Simulation summary

## hexagonal ScTaNi4Ga2 (P-6m2)
MACE-MPA-0 (machine-learned potential) results
remark: without LO-TO splitting
maximum zone-center phonon frequency (no LO-TO splitting): 249 1/cm

## orthorhombic PbMgSe2 (Pmc21)
PBEsol results
remark: without LO-TO splitting
maximum zone-center phonon frequency (no LO-TO splitting): 291 1/cm

## tetragonal TaCoNi2 (P4/mmm)
EAM (force field) results
remark: without LO-TO splitting
maximum zone-center phonon frequency (no LO-TO splitting): 291 1/cm

## tetragonal SrAgTeBr (P4/nmm)
PBEsol results
remark: without LO-TO splitting
maximum zone-center phonon frequency (no LO-TO splitting): 165 1/cm

## tetragonal Sr2Lu2O5 (P4/mmm)
MACE-MPA-0 (machine-learned potential) results
remark: without LO-TO splitting
maximum zone-center phonon frequency (no LO-TO splitting): 707 1/cm

## orthorhombic Cu2Ga3Sn (Cmmm)
PET-OMAD-S (machine-learned potential) results
remark: without LO-TO splitting
maximum zone-center phonon frequency (no LO-TO splitting): 170 1/cm

## tetragonal InB3P4 (P-4m2)
MACE-MPA-0 (machine-learned potential) results
remark: without LO-TO splitting
maximum zone-center phonon frequency (no LO-TO splitting): 525 1/cm

## tetragonal ScSnO (P4/nmm)
MACE-MPA-0 (machine-learned potential) results
remark: without LO-TO splitting
maximum zone-center phonon frequency (no LO-TO splitting): 463 1/cm

## HfMnCoPt (Pmmm)
PBEsol results
remark: without LO-TO splitting
maximum zone-center phonon frequency (no LO-TO splitting): 257 1/cm

## tetragonal IrNi2Sn (P4/mmm)
PET-OMat-S (machine-learned potential) results
remark: without LO-TO splitting
maximum zone-center phonon frequency (no LO-TO splitting): 229 1/cm

## rhombohedral Y5N (R-3m)
PET-OMAD-S (machine-learned potential) results
remark: without LO-TO splitting
maximum zone-center phonon frequency (no LO-TO splitting): 384 1/cm

## Mg3Sb2O8 (Cmce)
PET-OMat-S (machine-learned potential) results
remark: without LO-TO splitting
maximum zone-center phonon frequency (no LO-TO splitting): 765 1/cm